BiVO5 in #15, on the lattice of VSbO5 by HSE06 -> calculated smallest direct gap 2.693 eV
Ba2Br5 in #72 by AM05 (remark: doubtful: it includes the strain energy of another functional's geometry) -> formation energy -1.92 eV per atom
SrCo2In2 in I4/mmm by LDA -> formation energy 0.02 eV per atom
Ru2CaGe2 in #139 by MACE-MPA-0 (machine-learned potential) (remark: without LO-TO splitting) -> highest zone-center phonon 249 cm⁻¹
Zr2CaTeO8 in #65, -1.5% biaxial strain in the (001) plane by r2SCAN+rVV10 -> volume 12.5 Å³ per atom
Co4HfNbSi4 in Cmmm, +2.4% uniaxial strain along [100], other dimensions held by r2SCAN -> density of states within about 0.2 eV of the Fermi level 0.449 states/eV per atom, energy relative to the unstrained cell 8.805 meV/atom, uniaxial stress, positive in tension 8.785 GPa
TiCu2Ru in #216 by HSEsol (remark: without LO-TO splitting) -> highest zone-center phonon 240 cm⁻¹
TaTiCN in Pmn21 by HSE06 (remark: doubtful: it includes the strain energy of another functional's geometry) -> formation energy -1.12 eV per atom
Ag2S in #19 by HSE06 -> calculated band gap 0.15 eV; vs measured: Ag2S (α): band gap = 0.9 eV (bulk, approximate)
WZn2CaO6 in #146 by MACE-MPA-0+D3(BJ) (machine-learned potential) (remark: without LO-TO splitting) -> highest zone-center phonon 791 cm⁻¹
CoTaGe in #129, +1.5% uniaxial strain along [001] by r2SCAN -> mean transverse strain -0.497 %
Mg2Li2SbAs in #99 by PET-OMat-S (machine-learned potential) -> formation energy -0.54 eV per atom
Au2YSi2 in #139, on the lattice of YCu2Si2 by r2SCAN -> lowest optical phonon at the zone centre (negative if imaginary) 78.65 cm⁻¹
Mo2YLaN6 in #6, -2.4% uniaxial strain along [001] by PBEsol (remark: doubtful) -> static dielectric constant 26.9
RuCa2 in #225 by mBEEF -> formation energy 0.54 eV per atom
Ga4InP4Sb in #160, +6.75% shear strain between [11-20] and [1-100] by HSE06 -> calculated smallest direct gap 0.263 eV, energy relative to the unstrained cell 16.28 meV/atom, shear stress 3.373 GPa
Ti2As3S in #99 by PBEsol -> volume 16.3 Å³ per atom
AlMgBa in #139, +1% uniaxial strain along [110] by PBEsol -> density of states within about 0.2 eV of the Fermi level 0.701 states/eV per atom, energy relative to the unstrained cell 0.441 meV/atom, uniaxial stress, positive in tension 0.432 GPa
RhMoZrHf in #99 by PBEsol -> bulk modulus 179 GPa
ZnIr2Mo in #123 by PBEsol -> lowest optical phonon at the zone centre (negative if imaginary) 108.7 cm⁻¹
AgAuBr3Cl in Cc by r2SCAN+D3(BJ) -> electron effective mass 0.81 electron masses
rock salt MgSe, -1.2% uniaxial strain along [001] by r2SCAN -> density 4.233 g/cm³, mean distance to the nearest neighbour 2.699 Å, shortest distance from Mg to its first shell of neighbours 2.699 Å, longest distance from Mg to its first shell of neighbours 2.740 Å, mean transverse strain 0.285 %; vs measured: unstrained MgSe (rock salt, Fm-3m): density = 4.21 g/cm³
Sn3GeS6Se2 in P3m1 by r2SCAN0+SOC -> calculated band gap 1.55 eV
CdO in P3221, on the lattice of HgO by r2SCAN+D4 -> density of states within about 0.4 eV of the Fermi level 0.129 states/eV per atom